Simulation summary

Compound	Space group	Theory	Result	measured
MgMn19O20	#82	r2SCAN+U	density 4.38 g/cm³; energy above competing phases 12 meV/atom	-
Cs4K2Ni2O7	#12	r2SCAN+rVV10	density 4.55 g/cm³; energy above competing phases 37 meV/atom; cohesive energy 3.63 eV/atom	-
Na2Cu5S5	#187	DFT (r2SCAN)	density 4.27 g/cm³; energy above competing phases 26 meV/atom; cohesive energy 3.59 eV/atom; states at Fermi level 0.22 per eV per atom	-
Mn2VO4	#12	DFT (r2SCAN)	density 4.82 g/cm³; energy above competing phases 88 meV/atom; cohesive energy 5.40 eV/atom; states at Fermi level 0.19 per eV per atom	-
LiAlSiO4	#82	DFT (r2SCAN)	density 2.60 g/cm³	LiAlSiO4 (α-eucryptite): density 2.67 g/cm³
manganese(IV) oxide (MnO2)	#141	r2SCAN+U	density 4.71 g/cm³; energy above competing phases 96 meV/atom	MnO2 (pyrolusite, P42/mnm): density 5.06 g/cm³ (single crystal)
Zr2Co3Al	#164	DFT (r2SCAN)	density 7.22 g/cm³; energy above competing phases 25 meV/atom; cohesive energy 5.28 eV/atom; states at Fermi level 0.32 per eV per atom	-
PbHgF3	#139	DFT (r2SCAN)	density 9.08 g/cm³; energy above competing phases 52 meV/atom; cohesive energy 3.21 eV/atom	-